Within r²SCAN+SOC, Ta2Mo2CN (Imm2) is found to have a volume of 13 A^3/atom.
AuIrSe2 (R-3m) was studied in N12, where its volume equals 22 A^3/atom.
CsKS (#216) was studied in mBEEF, where its volume equals 41 A^3/atom.
AgRh2Y3 (#123) (under biaxial strain of +1.5% in the (001) plane, other dimensions fixed) was studied in DFT (PBEsol), where its nearest-neighbor distance averaged over all atoms equals 2.983 Å, its d_min(Y–first shell) equals 2.943 Å and its longest Y bond length in the first coordination shell equals 3.463 Å.
Within PET-OMAD-S (machine-learned potential), YCs2BiSeS3 (Pm) is found to have a formation energy of -1.3 eV per atom.
Ga2STe2 (#44) (6 GPa) was studied in DFT (PBEsol), where its volume equals 24 A^3/atom.
Within vdW-DF2, V3W5 (#229) is found to have a volume of 16 A^3/atom.
Al3Cu3S5Se (#157) was studied in SevenNet-0 (machine-learned potential), where its compression modulus equals 70 GPa.
Within SevenNet-0 (machine-learned potential), Hf2Sc9Zr (#71) (-1.5% strain applied along the [010] axis) (remark: without LO-TO splitting) is found to have a maximum zone-center phonon frequency (no LO-TO splitting) of 160 1/cm.
La4N2S2Se (#12) was studied in HSE06 hybrid DFT, where its volume equals 26 A^3/atom.
Within rVV10, SeSn3Te5 (#146) (remark: without LO-TO splitting) is found to have a maximum zone-center phonon frequency (no LO-TO splitting) of 138 1/cm.
Within DFT (PBEsol), AuBeO4V (#82) is found to have a lowest zone-centre optic mode frequency (negative when imaginary) of -80.62 1/cm.
Within HISS, BiI6In2Li (#146) is found to have a lowest zone-centre optic mode frequency (negative when imaginary) of 18.46 1/cm.
Sc2Co3Ga (R-3m) (at 5 GPa) was studied in HSE03 (remark: without LO-TO splitting), where its maximum zone-center phonon frequency (no LO-TO splitting) equals 382 1/cm.
S4Te2Zr3 (#156) was studied in sX-LDA, where its calculated energy band gap equals 0.0 eV.
As2Te5 (#43) was studied in DFT (PBEsol) (remark: without LO-TO splitting), where its maximum zone-center phonon frequency (no LO-TO splitting) equals 211 1/cm.